Q: What does HSE06 with spin-orbit coupling give for ordered CdTe₀.₂₅S₀.₇₅ (R3m, #160)?
A: The ΔEg (smallest vertical gap minus band gap, HSE06 with SOC) is 0.00 eV and the SOC-induced band gap narrowing (HSE06) is 0.31 eV.

Q: What does r2SCAN give for Bi1 C3 Hf4 Zn1 (P2₁/m, #11)?
A: The average volume per atom is 16.0 Å^3/atom.